First-principles data

According to DD-PBE0 on HSE06 geometries, the Ga$_{Al}$–B$_{Al}$ center in w-aluminum nitride (charge +1, spin 1/2, about C1 symmetry, nucleus: N with 3 Al at 1.88 to 1.90 Å, with the most spin) has an isotropic ¹⁴N hyperfine coupling a of 24.0 MHz, an axial ¹⁴N hyperfine coupling b (A∥ = a + 2b) of 36.9 MHz, a quadrupole coupling eQVzz/h of ¹⁴N of 5.87 MHz and a net spin on the atom (in its Voronoi cell) of 0.812 electrons.

At the PBEsol on HSE06 geometries level, the Pt$_{i}$ defect in wurtzite gallium nitride [#186] (charge +1, spin 1/2, about C1 symmetry, nucleus: N with 3 Ga at 1.90 to 2.05 Å and 1 Pt at 1.97 Å, 1.97 Å from the atom with the most spin) shows an isotropic ¹⁴N hyperfine coupling a of 6.77 MHz, an axial ¹⁴N hyperfine coupling b (A∥ = a + 2b) of 11.1 MHz, a quadrupole coupling eQVzz/h of ¹⁴N of -1.23 MHz and a net spin on the atom (in its Voronoi cell) of 0.226 electrons.